{"compound": "diamond (111) (H-terminated apart from the reacting site)", "system": "reaction C2H4(g) → C2H4* (addition to dangling bonds; one C atom bonds to the bare site) at a bare C atom, a neighbouring C bears H, 0.88 nm² cell", "method": "ωB97M-V//r2SCAN+rVV10 with a CCSD(T) cluster correction", "remark": "not checked against measurements", "adsorption energy of the reactant before it reacts (negative values mean binding) [eV]": -0.23, "product energy referenced to the separated reactants [eV]": -0.67}
{"compound": "gas-phase dissociation Co(SiH3)(CO)3⁺ → Co(SiH3)(CO)2⁺ (rearranged) + CO", "method": "ωB97M-V//ωB97X-D3(BJ)", "remark": "not checked against measurements; far from the other functionals; the double hybrid and the other functionals disagree", "dissociation energy at 0 K [eV]": 1.03}